Calculated properties

[HSE06 hybrid DFT] Si DB (three C back bonds) with the DB atom replaced by B near the interface of SiO2 on the (0001) and (000-1) faces of 4H-SiC, in the 4H-SiC, 0.8 Å away from interface 1 with SiO2, Si face (0001) (remark: one site in one model; this method missed its lab check): isotropic part of the 11B hyperfine tensor at the atom with the largest spin, charge state -1 = 42.5 MHz
[ωB97M-V//ωB97X-D3(BJ)] gas-phase dissociation AsMe3⁺ → AsMe2 + CH3⁺ (remark: not checked against measurements): 0 K dissociation energy = 4.52 eV
[LAK on r2SCAN geometries] a-InGaZnO4 obtained at a quenching rate of 270 K ps⁻¹, O atom (bonded to 2 In and 1 Ga; 3.05 Å from the defect) at an O vacancy holding one H (charge +1; as H on metal; the missing O was bonded to 1 In, 1 Ga and 1 Zn; nearest metals Ga at 1.8 Å, Zn at 1.9 Å, In at 2.2 Å, Zn at 3.2 Å and Ga at 3.2 Å) (remark: such values missed their lab check; a learned potential made the glass): ¹⁷O quadrupolar coupling constant C_Q = 4.33 MHz
[DD-PBE0 on HSE06 geometries] diamond cubic Si, F–Au defect pair (F_i–Au_Si), charge -1, spin 1/2, about Cs symmetry, nucleus: Si with 4 Si at 2.36 Å, 3.8 Å from the atom with the most spin, mean of 2 alike (remark: sensitive to the k-mesh): Voronoi spin population of the atom = 0.019 electrons
[PBE0-D3(BJ)//ωB97X-D3(BJ)] gas-phase dissociative electron attachment e⁻ + Nb(NtBu)(OH) → Nb(NtBu)⁻ + OH (remark: not checked against measurements; a ground state's spin is unsure): thermodynamic threshold energy at 0 K = 3.93 eV
[scalar-relativistic r2SCAN] Li–Lu pair (neutral atoms, isolated), energetically most favorable electronic state identified: energy of the highest occupied orbital at an internuclear distance of 1.5 Å = -4.15 eV, energy of the highest occupied orbital at an internuclear distance of 1.6 Å = -4.04 eV, energy of the highest occupied orbital at an internuclear distance of 1.8 Å = -3.73 eV, energy of the highest occupied orbital at an internuclear distance of 2 Å = -3.39 eV, energy of the highest occupied orbital at an internuclear distance of 2.2 Å = -3.11 eV, energy of the highest occupied orbital at an internuclear distance of 2.4 Å = -2.89 eV
[harmonic transition-state theory on optB88-vdW//rev-vdW-DF2] the reaction Ir(CH2CHCH2)2* → Ir(CH2CHCH2)(CH2CHCH)* + H* on Al/Ir-terminated IrAl(110) (remark: the same calculation in rev-vdW-DF2 missed its lab check on barriers; a bond is so stretched that an adsorbate may be little more than its pieces): log10 of the forward rate coefficient in s⁻¹ at 200 °C = 11.9, log10 of the forward rate coefficient in s⁻¹ at 300 °C = 12.1, log10 of the forward rate coefficient in s⁻¹ at 400 °C = 12.2
[HSE06 on r2SCAN geometries] amorphous In-Ga-Zn oxide (In:Ga:Zn = 2:2:1), Ga atom (bonded to 4 O; 3.54 Å from the defect) at interstitial H (charge -1; as a hydroxyl; nearest metals Zn at 2.5 Å, Ga at 2.5 Å, In at 2.7 Å, Ga at 2.8 Å and Ga at 2.8 Å) (remark: such values missed their lab check; a learned potential made the glass; metals trap two of the electrons, and in HSE06 such forms are almost never as stable as charge +1): ⁷¹Ga quadrupolar coupling constant C_Q = 23.6 MHz
[r2SCAN+rVV10] fluorinated α-Al2O3(0001), with 10.2 F per nm², reaction AlCl* + F* + HCl(g) → AlCl2* + HF(g) at a top Al atom (originally bonded to 3 F and 3 O), in a rebuilt form of the surface, 1.37 nm² cell (remark: not checked against measurements; a state may be metastable; the starting site has a lower form; the surface has many rebuilt forms, and lower ones may exist): ΔE of ligand uptake = 0.46 eV
[HSE06+D3(BJ)] O vacancy near the interface of amorphous HfO2 on monolayer WS2, in a-HfO2, 1.1 Å from interface 1, site bonded to 2 Hf, EF at the monolayer WS2 VBM, referenced to molecular O2 (remark: one site in one model; not checked against measurements): formation energy, charge state +1 = 3.51 eV
[harmonic transition-state theory on optB88-vdW//rev-vdW-DF2] the reaction Si(CH3)(CHCH2)* → SiCH3* + CH2CH* on Cu(111) (remark: the same calculation in rev-vdW-DF2 missed its lab check on barriers; the saddle has no imaginary mode on a rigid slab): log10 of the forward rate coefficient in s⁻¹ at 200 °C = 5.5, log10 of the forward rate coefficient in s⁻¹ at 300 °C = 6.7, log10 of the forward rate coefficient in s⁻¹ at 400 °C = 7.6, log10 of the reverse rate constant in s⁻¹ at 300 °C, per site at unit coverages = 12.2
[B3LYP-D4/C-PCM] the second transition state in the aqueous cleavage of the Hf-O bond of Hf(OH)3-OSi(OH)3 (a cluster model of a silicate of Hf) by HCl, 3 further explicit waters, etchant at 1 mol/L, its parts already together, a path on which the metal first binds the new group; at this point: 2 H transfers: interatomic distance r(Hf-O) for the bond to the departing group = 2.216 angstrom, abs(ν_imag) = 691 cm⁻¹
[DFT-LDA] Ce-doped ZrO2 in the polar Pca2₁ phase, 12.5% of cation sites, with the dopants aggregated on neighbouring sites, stress-free Zr28Ce4O64 supercell, uniform ferroelectric switching through the tetragonal phase (remark: the same calculation in r2SCAN+rVV10 missed its lab check; real films switch at far lower fields): theoretical intrinsic coercivity from the steepest slope of the polarization-reversal path, forward = 7.2 MV/cm, theoretical intrinsic coercivity from the steepest slope of the polarization-reversal path, backward = 7.2 MV/cm
[r2SCAN + T-matrix and Boltzmann transport] diamond (C), substitutional Br (Br_C), q = +1, n_def = 1 × 10²⁰ cm⁻³, no scattering by free carriers (remark: this method missed its lab check on dopants that give free carriers): ⟨τph-def⁻¹⟩ at 4 THz (mass difference only) = 2.0 ns⁻¹, ⟨τph-def⁻¹⟩ at 6 THz (mass difference only) = 19 ns⁻¹, ⟨τph-def⁻¹⟩ at 8 THz (mass difference only) = 220 ns⁻¹, ⟨τph-def⁻¹⟩ at 12 THz (mass difference only) = 190 ns⁻¹, ⟨τph-def⁻¹⟩ at 16 THz (mass difference only) = 71 ns⁻¹, ⟨τph-def⁻¹⟩ at 24 THz (mass difference only) = 75 ns⁻¹
[PBEsol ΔSCF on r2SCAN+rVV10 geometries] amorphous HfO2 with 6.7 OH groups/nm², surface O atom (bonded to H and Hf, and to Hf of the adsorbate; accepting an H bond from O; 1.7 Å below the adsorbate-free surface's top heavy atom) beside the adsorbed product of the step O-H* + Hf(NMe2)4 → O-Hf(NMe2)3* + HNMe2, adsorbate coverage of 0.84 per nm² (remark: its lab check passed, but had no case like this; one small patch, and a learned potential made the glass; the product may have lower forms): O 1s XPS peak position on a binding-energy scale zeroed at the adsorbate-free surface's vacuum level and calibrated with one measured line = 536.26 eV, O 1s chemical shift referenced to the substrate's own O 1s line = 1.75 eV
[transition-state theory on r2SCAN+rVV10] bare W(110), reaction Mo(cht)(CO)3 → Mo(cht)(CO)3* (between the inhibitors; Mo(cht)(CO)3 = tricarbonyl(cycloheptatriene)molybdenum) at a full inhibitor layer of 3-hexyne (bound by hexyne → C6H9* + ½ H2; 3.4 per nm²), less one molecule per cell,, 1.48 nm² cell, gas at 10 Pa (remark: not checked against measurements; from a constrained structure, not a true saddle; the top may be a constrained point on the way into the layer; with estimated vibrations): log10 of the net turnover frequency in s⁻¹ at 150 °C, neglecting competing reactions = 1.9, log10 of the net turnover frequency in s⁻¹ at 250 °C, neglecting competing reactions = 0.6, log10 of the net turnover frequency in s⁻¹ at 350 °C, neglecting competing reactions = -0.2
[r2SCAN+rVV10] clean TiN(100), RuO4 adsorbed on a full inhibitor layer of 1,2,4-triazole (bound by triazole → C2H2N3* + ½ H2; 5.6 per nm²), less one molecule per cell,, cell footprint 1.78 nm² (remark: not checked against measurements): non-dissociative adsorption energy (negative if bound) = -5.55 eV
[r2SCAN-D4//ωB97X-D3(BJ)] EI fragmentation Sb(SiH3)2 + e⁻ → [SiH3]⁺ + Sb(SiH3) + 2e⁻ (gas phase) (remark: not checked against measurements): thermodynamic threshold energy at 0 K = 10.59 eV
[PBE0-D3(BJ)//ωB97X-D3(BJ)] gas-phase dissociation AlMe2(OtBu) → AlMe2 + OtBu (remark: not checked against measurements): BDE at 0 K = 4.81 eV
[HSE06-D3(BJ)//r2SCAN+rVV10] α-cristobalite SiO2(101) surface with 4.9 single silanols/nm², etch step (*O)3Si(CH3) + HCl(g) → (*O)2SiCl(CH3) + *OH (HCl breaking the Si-O back bond), computational cell spanning 1.63 nm² in the surface plane: calculated energy gap Eg of the thin slab with its surface states prior to the reaction = 7.56 eV, highest occupied level of the slab relative to the vacuum level before reaction = -8.83 eV, lowest unoccupied level of the slab relative to the vacuum level before reaction = -1.27 eV, calculated thin-slab energy gap at the reaction saddle point, taking surface states into account = 6.64 eV, calculated gap between the highest occupied and lowest unoccupied levels of the thin slab with adsorbed products, including surface states = 7.60 eV
[HSE06 hybrid DFT] In_Mo defect in a free-standing 2H-MoSe2 monolayer (remark: such values missed their lab check): (0/−) acceptor level above the valence band = 1.21 eV, (0/−) acceptor level below the conduction band = 0.77 eV, ε(0/-1) − E_vac = -4.52 eV
[harmonic transition-state theory on r2SCAN+rVV10//rev-vdW-DF2] the reaction C2H2* → 2 CH* on Ni/Si-terminated NiSi(010) (axes b < a < c) (remark: the same calculation in rev-vdW-DF2 missed its lab check on barriers; the barrier may be too low, as DFT didn't follow the whole path): log10 of the forward rate coefficient in s⁻¹ at 200 °C = 0.6, log10 of the forward rate coefficient in s⁻¹ at 300 °C = 2.8, log10 of the forward rate coefficient in s⁻¹ at 400 °C = 4.3, log10 of the reverse rate constant in s⁻¹ at 300 °C, per site at unit coverages = 1.2, log10 γ at 300 °C, γ = reaction probability per gas-surface collision = 0.0
[r2SCAN meta-GGA] amorphous In-Ga-Zn oxide (In:Ga:Zn = 4:2:3), O atom (bonded to 3 In at 2.05 to 2.12 Å), defect-free, quenched sample 3 (remark: such values missed their lab check; a learned potential made the glass): ¹⁷O quadrupolar coupling constant C_Q = 4.54 MHz, EFG tensor asymmetry = 0.16
[RPBE ΔSCF on r2SCAN+rVV10 geometries] Ru(0001), with a quarter layer of O in hcp hollows (2×2), O atom (bonded to H and C; donating an H bond to O) of intact adsorbed tBuCOOH, coverage 0.99 per nm² (remark: its lab check passed, but had no case like this): O 1s core-level binding energy (CLBE, Fermi-level reference, aligned to one measured peak) = 533.16 eV